First-principles data

* the reaction 2 Ni(CH2CHCH2)Cp(g) + 4 SiHCl3(g) → Ni2Si(s) + 3 SiCl4(g) + 2 CpH(g) + 2 CH3CHCH2(g): r²SCAN+rVV10//rev-vdW-DF2 (remark: this method missed its lab check, putting depositions too far uphill) reaction energy (electronic) -3.57 eV, ΔG_rxn (200 °C, each gas at 1 bar) -3.94 eV, ΔG_rxn (300 °C, each gas at 1 bar) -4.07 eV, ΔG_rxn (400 °C, each gas at 1 bar) -4.19 eV
* reaction Ru(dmbd)(CO)3(g) + H2(g) → Ru(s) + 3 C2H4(g) + 3 CO(g), dmbd: 2,3-dimethylbutadiene: rev-vdW-DF2 (remark: this method missed its lab check, putting depositions too far uphill) reaction energy (electronic) 4.12 eV, ΔG_rxn (200 °C, each gas at 1 bar) 0.91 eV, ΔG_rxn (300 °C, each gas at 1 bar) 0.29 eV, ΔG_rxn (400 °C, each gas at 1 bar) -0.33 eV
* reaction Sc(MeCp)3(g) + 3 [Al(CH3)2Cl]2(g) → Al3Sc(s) + 3 Al(CH3)Cl2(g) + 9/2 cyclo[C(CH2)CHCHCHCH](g) + 21/2 H2(g): RPBE//rev-vdW-DF2 (remark: this method missed its lab check, putting depositions too far uphill) reaction energy (electronic) 14.01 eV, ΔG_rxn (200 °C, each gas at 1 bar) 3.69 eV, ΔG_rxn (300 °C, each gas at 1 bar) 1.99 eV, ΔG_rxn (400 °C, each gas at 1 bar) 0.27 eV
* the reaction Ta(N(CH3)2)5(g) + 3/2 [Al(N(CH3)2)3]2(g) → Al3Ta(s) + 9/2 HN(CH3)2(g) + 19/2 CH3NCH2(g) + 5/2 H2(g): optB88-vdW//rev-vdW-DF2 (remark: this method missed its lab check, putting depositions too far uphill) reaction energy (electronic) 17.27 eV, ΔG_rxn (200 °C, each gas at 1 bar) 5.02 eV, ΔG_rxn (300 °C, each gas at 1 bar) 2.76 eV, ΔG_rxn (400 °C, each gas at 1 bar) 0.51 eV
* reaction Rh(acac)(cod)(g) + 24 H2O(g) → Rh(s) + 13 CO2(g) + 67/2 H2(g), acac: acetylacetonate, cod: 1,5-cyclooctadiene: r²SCAN+rVV10//rev-vdW-DF2 (remark: this method missed its lab check, putting depositions too far uphill) reaction energy (electronic) 15.06 eV, ΔG_rxn (200 °C, each gas at 1 bar) -2.37 eV, ΔG_rxn (300 °C, each gas at 1 bar) -4.74 eV, ΔG_rxn (400 °C, each gas at 1 bar) -7.21 eV
* reaction 3 MoO2I2(g) → Mo(s) + 2 MoOI3(g) + 2 O2(g): rev-vdW-DF2 (remark: this method missed its lab check, putting depositions too far uphill) reaction energy (electronic) 9.95 eV, ΔG_rxn (200 °C, each gas at 1 bar) 9.08 eV, ΔG_rxn (300 °C, each gas at 1 bar) 8.91 eV, ΔG_rxn (400 °C, each gas at 1 bar) 8.74 eV
* reaction Rh(C2H4)2Cp(g) + 3/2 SiH2Cl2(g) → RhSi(s) + CpH(g) + 1/2 SiCl2(g) + 2 C2H4(g) + 2 HCl(g): r²SCAN+rVV10//rev-vdW-DF2 (remark: this method missed its lab check, putting depositions too far uphill) reaction energy (electronic) 1.14 eV, ΔG_rxn (200 °C, each gas at 1 bar) -1.03 eV, ΔG_rxn (300 °C, each gas at 1 bar) -1.46 eV, ΔG_rxn (400 °C, each gas at 1 bar) -1.88 eV
* the reaction Ir(EtCp)(chd)(g) + 3/16 chd(g) → Ir(s) + cyclo[C(CHCH3)CHCHCHCH](g) + C6H6(g) + 9/8 CH4(g), chd: 1,3-cyclohexadiene: rev-vdW-DF2 (remark: this method missed its lab check, putting depositions too far uphill) reaction energy (electronic) -0.78 eV, ΔG_rxn (200 °C, each gas at 1 bar) -2.45 eV, ΔG_rxn (300 °C, each gas at 1 bar) -2.76 eV, ΔG_rxn (400 °C, each gas at 1 bar) -3.08 eV
* reaction Co(iPr-amd)2(g) + Al(CH3CH(CH2)CH3)3(g) → CoAl(s) + 3 CH3C(CH2)CH3(g) + 10/3 CH3CCH(g) + 2 CH3CN(g) + 2 HCN(g) + 47/6 H2(g), iPr-amd: N,N'-diisopropylacetamidinate: rev-vdW-DF2 (remark: this method missed its lab check, putting depositions too far uphill) reaction energy (electronic) 14.95 eV, ΔG_rxn (200 °C, each gas at 1 bar) 0.92 eV, ΔG_rxn (300 °C, each gas at 1 bar) -1.49 eV, ΔG_rxn (400 °C, each gas at 1 bar) -3.92 eV
* the reaction Nb(CH3O)5(g) + 8 SiH2I2(g) → NbSi2(s) + 5 SiI3OCH3(g) + SiH3I(g) + 13/2 H2(g): RPBE//rev-vdW-DF2 (remark: this method missed its lab check, putting depositions too far uphill) reaction energy (electronic) -1.97 eV, ΔG_rxn (200 °C, each gas at 1 bar) -3.42 eV, ΔG_rxn (300 °C, each gas at 1 bar) -3.69 eV, ΔG_rxn (400 °C, each gas at 1 bar) -3.98 eV
* reaction Ir(EtCp)(cod)(g) + AlH(CH3)2(g) → IrAl(s) + 17/7 cyclo[C(CCH2)CHCHCHCH](g) + 47/7 H2(g), cod: 1,5-cyclooctadiene: optB88-vdW//rev-vdW-DF2 (remark: this method missed its lab check, putting depositions too far uphill) reaction energy (electronic) 5.62 eV, ΔG_rxn (200 °C, each gas at 1 bar) -0.30 eV, ΔG_rxn (300 °C, each gas at 1 bar) -1.26 eV, ΔG_rxn (400 °C, each gas at 1 bar) -2.23 eV
* the reaction Ni(dmap)2(g) + 2/3 Si3H8(g) → NiSi2(s) + 2 CH3N(CH3)CH2C(CH3)O(g) + 11/3 H2(g), dmap: 1-dimethylamino-2-propoxide: rev-vdW-DF2 (remark: this method missed its lab check, putting depositions too far uphill) reaction energy (electronic) -0.52 eV, ΔG_rxn (200 °C, each gas at 1 bar) -3.72 eV, ΔG_rxn (300 °C, each gas at 1 bar) -4.30 eV, ΔG_rxn (400 °C, each gas at 1 bar) -4.88 eV
* reaction Co(acac)3(g) + 2 SiH2Cl2(g) → CoSi2(s) + 2 CH3CCH(g) + 3 CH2CO(g) + 3 CO(g) + 7/2 H2(g) + 4 HCl(g), acac: acetylacetonate: optB88-vdW//rev-vdW-DF2 (remark: this method missed its lab check, putting depositions too far uphill) reaction energy (electronic) 15.28 eV, ΔG_rxn (200 °C, each gas at 1 bar) 4.73 eV, ΔG_rxn (300 °C, each gas at 1 bar) 2.85 eV, ΔG_rxn (400 °C, each gas at 1 bar) 0.97 eV
* the reaction TiCl4(g) + 4 SiH2I2(g) → TiSi2(s) + 2 SiI2(g) + 4 HCl(g) + 4 HI(g): optB88-vdW//rev-vdW-DF2 (remark: this method missed its lab check, putting depositions too far uphill) reaction energy (electronic) 8.59 eV, ΔG_rxn (200 °C, each gas at 1 bar) 5.24 eV, ΔG_rxn (300 °C, each gas at 1 bar) 4.60 eV, ΔG_rxn (400 °C, each gas at 1 bar) 3.96 eV
* reaction 2 Ru(dmbd)(CO)3(g) + 3 SiH4(g) → Ru2Si3(s) + 4 CH3CCH(g) + 6 CO(g) + 8 H2(g), dmbd: 2,3-dimethylbutadiene: optB88-vdW//rev-vdW-DF2 (remark: this method missed its lab check, putting depositions too far uphill) reaction energy (electronic) 10.02 eV, ΔG_rxn (200 °C, each gas at 1 bar) 0.16 eV, ΔG_rxn (300 °C, each gas at 1 bar) -1.63 eV, ΔG_rxn (400 °C, each gas at 1 bar) -3.43 eV
* reaction 3/4 TiSi2(s) + SiHCl3(g) → 5/2 Si(s) + 3/4 TiCl4(g) + 1/2 H2(g): r²SCAN+rVV10//rev-vdW-DF2 (remark: this method missed its lab check, putting depositions too far uphill) reaction energy (electronic) -0.17 eV, ΔG_rxn (200 °C, each gas at 1 bar) -0.30 eV, ΔG_rxn (300 °C, each gas at 1 bar) -0.32 eV, ΔG_rxn (400 °C, each gas at 1 bar) -0.34 eV
* reaction Ti(N(CH3)2)3Cp(g) + 15/4 [AlH(CH3)2]2(g) → TiAl(s) + 13/2 Al(CH3)3(g) + 3 HCN(g) + 7/2 CH4(g): rev-vdW-DF2 (remark: this method missed its lab check, putting depositions too far uphill) reaction energy (electronic) 4.87 eV, ΔG_rxn (200 °C, each gas at 1 bar) -2.10 eV, ΔG_rxn (300 °C, each gas at 1 bar) -3.49 eV, ΔG_rxn (400 °C, each gas at 1 bar) -4.86 eV